Q: What does r2SCAN+D4 give for a neutral H interstitial in Na₂AgP (Cmcm) (32-atom supercell, referenced to the pure elements)?
A: The E_f is 0.89 eV.